We ran harmonic transition-state theory on r2SCAN+rVV10//rev-vdW-DF2 on the reaction Mo((CH3)3CN)2Cl2* → Mo(CH3C(CH2)(CH3)N)((CH3)3CN)Cl2* + H* on Mo(110) precovered with 2.3 (CH3)3CN per nm² (simulation cell of 1.75 nm² in the surface plane) (remark: the same calculation in rev-vdW-DF2 missed its lab check on clean surfaces' barriers; it may split as it lands; may be too fast, as any rise to the separated fragments isn't counted) and found that its log10 of the forward rate constant in s⁻¹ (200 °C) is 6.4, its log10 of the forward rate constant in s⁻¹ (300 °C) is 7.6 and its log10 of the forward rate constant in s⁻¹ (400 °C) is 8.5.

We ran harmonic transition-state theory on rev-vdW-DF2 on the reaction IrCp(CO)2* + O* → Ir(CO)2* + cyclo[CH(O)CHCHCHCH]* on Ir(111) precovered with 7.4 O per nm² (simulation cell of 1.61 nm² in the surface plane) (remark: this method missed its lab check on clean surfaces' barriers; the barrier may be far too high, as the path may not begin at the reactant's lowest pose; the barrier may be too low, as DFT didn't follow the whole path; a lower path may have been missed; DFT didn't follow the whole path; may be too fast, as any rise to the separated fragments isn't counted) and found that its log10 of the forward rate constant in s⁻¹ (200 °C, per site at unit coverages) is -14.5, its log10 of the forward rate constant in s⁻¹ (300 °C, per site at unit coverages) is -9.7 and its log10 of the forward rate constant in s⁻¹ (400 °C, per site at unit coverages) is -6.3.